Calculated properties

[DFT (r2SCAN)] NiSi [C2/m, #12]: mean distance from the Si site to its 6 nearest neighbours = 2.361 Å
[OFR2] Ni₂PdRuB₂ [Fmm2, #42] (remark: doubtful: it includes the strain energy of another functional's geometry): formation energy = -0.08 eV/atom
[DFT (r2SCAN)] MoCr₄Hf₂Ta [Pmmm, #47], constrained to the TaNb₂Cr₄Mo lattice: bulk modulus = 224 GPa
[hybrid DFT (HSE06)] LuAsO₄ [P2₁/c, #14]: calculated smallest direct gap = 4.185 eV
[r2SCAN+rVV10] C₆H₄Br₂O₂Te [Pc, #7] (remark: doubtful: it includes the strain energy of another functional's geometry): formation energy = -0.10 eV/atom
[DFT (r2SCAN)] ZrPd2Cu [I4/mmm], -4.5% biaxial strain in the (110) plane: volume = 14.8 Å³/atom
[mBEEF] Hf₃Ca₄O₁₀ [I4/mmm, #139]: formation energy = -3.50 eV/atom
[DFT (PBEsol)] Zr6MnAu [Cmmm]: density of states within about 0.4 eV of the Fermi level = 1.029 states/eV per atom, energy relative to the I4/mmm order = -44.20 meV/atom
[SevenNet-l3i5 (machine-learned potential)] Re₅Si [Cmmm, #65] (remark: without LO-TO splitting): highest zone-center phonon frequency = 244 cm-1
[PET-MAD-S 1.6 (machine-learned potential)] Cd₂MgTe₃ [C2, #5], sheared by +1.5% between the [100] and [010] axes: energy relative to the unstrained cell = 0.389 meV/atom, shear stress = 0.260 GPa
[hybrid DFT (HSE06)] PtCeSi [I4₁md, #109], under 3 GPa: calculated band gap = 0.00 eV; vs lab value: PtCeSi (I41md) at ambient pressure: band gap 0 eV (a metal, no gap)
[MACE-MPA-0 (machine-learned potential)] IrMn7 [Fm-3m], +1% uniaxial strain along [001]: volume = 11.8 Å³/atom
[LAK] LaCuN3 [R-3m], on the lattice of LaCuO3: density of states within about 0.4 eV of the Fermi level = 0.668 states/eV per atom
[PET-OMat-S (machine-learned potential)] Cu₅W [P6̄2m, #189]: formation energy = 0.27 eV/atom
[DFT (r2SCAN)] NdCuSn3 [I4mm] (remark: not the ground state): volume = 25.0 Å³/atom
[TPSS] CaCrO2 [P4/mmm] (remark: not the ground state): volume = 12.0 Å³/atom
[DFT (PBEsol)] MnSrSb [P4/nmm, #129], under 4.5 GPa: transverse speed of sound in a polycrystal = 2.035 km/s, elastic Debye temperature = 236.7 K
[DFT (PBEsol)] Ga₃Y₅ [P6₃/mcm, #193]: formation energy = -0.52 eV/atom
[optPBE-vdW] CuPd₂Co₂ [I4mm, #107]: net magnetic moment = 0.74 μB/atom
[DFT (PBEsol)] HgNa₄P₂ [R3̄m, #166], -1.5% uniaxial deformation along [0001]: calculated band gap = 1.00 eV
[DFT (r2SCAN)] GaCa₂AgTe₄ [I4̄2m, #121]: volume = 37.4 Å³/atom
[hybrid DFT (HSE06)] AuRbSe [Cmcm, #63], biaxial ε∥ = +1%, (001) plane: calculated smallest direct gap = 2.974 eV
[hybrid DFT (HSE06)] NiK₃O₂ [P4₂/mnm, #136], biaxial ε∥ = -3%, (110) plane: net magnetic moment = 0.17 μB/atom
[hybrid DFT (HSE06)] Ag₆RbCsTe₄ [C2/m, #12], -1.6% uniaxial deformation along [001]: mean electron effective mass = 0.72 m_e